| formula | functional | remark | E$_{TS}$ − E$_{IS}$, with the reactants adsorbed separately as the initial state [eV] |
|---|---|---|---|
| the reaction Ir(C2H4)2(Cp)* + O* → Ir(cyclo[CCHCHCHCH])(C2H4)2* + OH* on Ir(100) | rev-vdW-DF2 | this method missed its lab check; a lower minimum lies just before the saddle; DFT didn't follow the whole path | 0.20 |